Computed values

* antiperovskite MgNi3C: DFT (r2SCAN) unit-cell parameter a 3.784 Å [experimental value: a = 3.811 Å (cubic antiperovskite)]